Computed values

Task: estimate the r2SCAN result for V2Rh5Ga (Pbam, #55).
Answer: electron occupation of the 4p subshell per gallium atom 2.4 and occupied Ga 4p band center relative to the Fermi level -3.92 eV